Sr2Mg7As6 (R-3, rhombohedral) by r2SCAN → least direct gap in r2SCAN, from whose bands the model starts 1.85 eV
Ca2C (Pnma, orthorhombic) by r2SCAN → least direct gap in r2SCAN, from whose bands the model starts 1.12 eV
Cu2CdGa2Te5 (C2, monoclinic) by r2SCAN → least direct gap in r2SCAN, from whose bands the model starts 0.64 eV
KLiBi2O4 (C2, monoclinic) by r2SCAN → least direct gap in r2SCAN, from whose bands the model starts 2.14 eV
Cs6O2Te (P-31m) by r2SCAN → least direct gap in r2SCAN, from whose bands the model starts 1.99 eV
stannite-type copper magnesium tin selenide by r2SCAN → least direct gap in r2SCAN, from whose bands the model starts 0.26 eV
GaNH2 (P-3m1, trigonal) by r2SCAN → least direct gap in r2SCAN, from whose bands the model starts 3.64 eV
lithium gallium nitride (Ia-3, cubic) by r2SCAN → least direct gap in r2SCAN, from whose bands the model starts 3.11 eV [observed: band gap 4.15 eV (cubic)]